With r2SCAN+rVV10, we obtain for Bi(N3)3 (P-1) a cell volume per atom of 13.4 Å^3/atom.
Calculations on Zr5Si2As (I4/mcm) with r2SCAN yield a real part of the dielectric constant at a wavelength of 633 nm of 3.4 and an imaginary part of the relative permittivity at 633 nm of 16.
Calculations on Rb2Li2GeS4 (C2/c) with r2SCAN+rVV10 yield an energy offset between the first and second valence bands of 0.01 eV.
With r2SCAN, we obtain for Ga8O5(BO4)(BO3)3 (Cm) a C44 of 75.8 GPa, a C55 of 75.8 GPa, a C66 of 77.0 GPa, a C15 of 0.4 GPa, a C25 of 4.1 GPa and a C35 of -0.1 GPa.
With r2SCAN+rVV10, we obtain for C10H13BiCl2O2 (P-1) a Pugh ratio (K/G) of 2.52, a P-wave velocity VP of 2.82 km s⁻¹, a speed of sound (transverse waves) of 1.44 km s⁻¹, a mean acoustic wave velocity of 1.61 km s⁻¹, a Debye temperature of 217 K and a κL,min of 0.65 W/(m K).
Calculations on Cs2AgICl4 (Imma) with r2SCAN+rVV10 yield an average Bader charge of Cs of 0.87 e, an average Bader charge of Ag of 0.53 e, an average Bader charge of I of 0.35 e and an average Bader charge of Cl of -0.66 e.
With r2SCAN, we obtain for Eu2RhIrSn4 (Amm2) a net magnetization of 1.73 Bohr magnetons per atom.
Calculations on recoil-free γ-ray resonance absorption by ruthenium-99 in RuPt2 (Cmcm) with r2SCAN yield a Ru isomer shift relative to Ru metal of -0.33 mm/s, a nuclear quadrupole coupling constant of ruthenium of -0.10 mm/s, an electric field gradient Vzz at Ru of -1.23 ×10²¹ V/m² and an EFG asymmetry parameter η at the Ru site of 0.71.
Calculations on Ag2PdRuF8 (P-1) with r2SCAN yield an electron occupation of the 2p subshell per fluorine atom of 5.6 and a centroid of the occupied F 2p PDOS (E_VBM = 0) of -4.87 eV.
Calculations on Ba6Sr7Ca16 (Fm-3m) with r2SCAN yield a formation energy from the elements of 0.06 eV/atom.
With r2SCAN, we obtain for Ag2Zn4Ga5 (C2/m) a DOS(EF) of 0.27 per eV per atom.
With r2SCAN+rVV10, we obtain for GeIrS3 (P2_1/m) a calculated fundamental gap including spin–orbit effects of 0.00 eV.